Q: What does r2SCAN give for the (101) surface plane of B1 Nb1 W1 [No. 63]?
A: The work function is 4.68 eV.

Q: What does HSE06 give for Al2 As1 Sb1 [No. 122]?
A: The theoretical band gap is 1.82 eV.